bond-switching model of amorphous SiO2 at normal density, reaction Si-O + HF → Si-F + H-O of one molecule with one Si-O bond, at a typical Si–O–Si linkage of 141°, breaking bond 1.61 Å, target Si bonded to 4 O, leaving O to 2 Si; rev-vdW-DF2 on r2SCAN+rVV10 geometries (remark: barely checked against measurements; the glass is a bond-switching model; probably about 0.2 eV too low, to judge by coupled cluster on molecules; the highest of 2 saddles); transition state energy E_TS (referenced to the free gas and pristine glass): 1.17 eV; barrier height from the molecule's lowest-energy configuration adjacent to the bond: 1.42 eV